First-principles data

The (100) facet of AlNb5Sn2 (I4/mcm) (Nb-terminated, with Sn beneath) was studied in r2SCAN, where its WF equals 4.3 eV. Within r2SCAN, the (0001) facet of Au2Nb (P6/mmm) (Nb-terminated, with 2 Au beneath) is found to have a WF of 3.8 eV. Within r2SCAN, the (021) facet of Ba2Ge4Pd5 (Cmce) (Pd-terminated, with 4 Ge beneath) is found to have a WF of 3.8 eV. Within r2SCAN, the (001) surface of CoRh4Ga3 (Pmmm) (ending in Rh over Ga) is found to have a WF of 4.8 eV. The (100) facet of RhSbSr (P21/c) (Sr-terminated, with Sb beneath) was studied in r2SCAN+rVV10, where its WF equals 2.9 eV. Within r2SCAN, the (101) facet of B2C2Lu (P4/mbm) (BC-terminated, with BC beneath) is found to have a WF of 4.1 eV. Within r2SCAN, the (10-11) facet of CuS4Ti2 (R-3m) (Ti-terminated, with 2 S beneath) is found to have a WF of 4.1 eV. The (001) facet of Si2TeZr5 (I4/mcm) (terminated by half a plane of Te, with 2 Zr beneath) was studied in r2SCAN, where its WF equals 3.6 eV. Within r2SCAN, the (10-11) facet of ruthenium monoboride (P-6m2) (Ru-terminated, with B beneath) is found to have a WF of 4.8 eV. The (01-12) facet of Chevrel-phase Mo6S8Sr (terminated by half a plane of S, with Mo beneath) was studied in r2SCAN, where its WF equals 5.1 eV. The (211) facet of Ce5Tl3 (I4/mcm) (Ce-terminated, with Ce beneath) was studied in r2SCAN, where its WF equals 2.8 eV. Within r2SCAN, the (0001) facet of Rh3Y7 (P63mc) (Y-terminated, with 3 Rh beneath) is found to have a WF of 2.9 eV. Within r2SCAN, the (11-20) facet of AlLa3S7Ti (P63) (La-terminated, with LaS2 beneath) is found to have a WF of 2.5 eV. Within r2SCAN, the (001) surface of LaPtGa2Al (Imm2) (ending in half a plane of La over Ga) is found to have a WF of 2.5 eV. Within r2SCAN+rVV10, the (01-11) surface of GaGeSb (P-3m1) (ending in GaGeSb over GaGeSb) is found to have a WF of 5.0 eV. Within r2SCAN+rVV10, the (001) facet of AgAuBaBi2 (P21/m) (Ag-terminated, with 2 Bi beneath) is found to have a WF of 4.0 eV.